Calculated properties

rev-vdW-DF2 gives the (100) facet of SnSi$_{2}$CGe$_{2}$ (space group #44) (3.8 Å film) a valence band maximum below the vacuum level of 5.08 eV. rev-vdW-DF2 predicts that iodine on the sulfur site (IS) in Sn$_{2}$PtSSe$_{5}$ (space group #156) (1 in 4) has a lattice parameter a of 3.823 Å, a length of lattice vector c of 17.29 Å, a mean dopant-site bond length (CN = 3) of 2.753 Å and a volume change per atom of 2.105 %. DFT (LDA) gives a sheet of ZrSnS2Se2 (space group P2/m) (1 layer) (remark: doubtful) a density of states N(E) averaged over approximately E$_{F}$ ± 0.2 eV of 0.178 states/eV per atom. DFT (r2SCAN) predicts that the (001) surface of rock-salt HfN (space group Fm-3m) (11.3 Å film) has an E$_{surf}$ of 1.63 J/m2. HSE06@PBE predicts that the (010) surface of Al3PAs2 (space group Cc) (11.9 Å film) has an electron affinity (EA) of 4.17 eV. mBJ gives K$_{2}$Li$_{2}$HfTiN$_{4}$ (space group #121) a m$_{e}$* of 1.19 mₑ. DFT-PBE predicts that Hf2WTi2C5 (space group R3m) (remark: doubtful: it includes the strain energy of another functional's geometry) has a formation enthalpy of -0.73 eV/atom. MACE-MPA-0 (machine-learned potential) gives CoCu$_{2}$ intermetallic (space group #225) a bulk modulus B of 88 GPa. DFT-PBEsol gives the (10-11) facet of aluminium diboride (space group #191) (12.2 Å film) a work function φ of 4.58 eV. DFT-PBEsol predicts that the (100) facet of yttrium orthotantalate (space group #4) (15.3 Å film) has an E$_{surf}$ of 1.22 J/m2. Experiment gives CdS (P63mc) an ionisation energy of 7.21 eV. DFT-PBEsol gives the (10-10) surface of CdS (space group P63/mmc) (9.9 Å film) a valence band maximum below the vacuum level of 5.71 eV. PBE+D3(BJ) predicts that the (110) facet of ordered Ge$_{0.5}$Si$_{0.5}$O$_{2}$ (space group #20) (15.2 Å film) has an electron affinity (EA) of 4.09 eV. rigid-ion Morse (force field) gives ordered Mg$_{0.25}$Zn$_{0.75}$O (space group #221) a bulk modulus B of 184 GPa. DFT (LDA) gives TiZrPTe$_{2}$ (space group #160) a bulk modulus B of 54 GPa. DFT-PBE gives Y$_{3}$SiN$_{4}$Br (space group #215) a lattice parameter a of 5.246 Å. DFT-PBE gives a neutral vacancy on the magnesium sublattice (VMg) (site 2 of 2) in Mg$_{2}$SnSiN$_{4}$ (space group #82) (40-atom cell) a total spin moment per cell of 2 μB and a maximum local spin moment of 0.233 μB.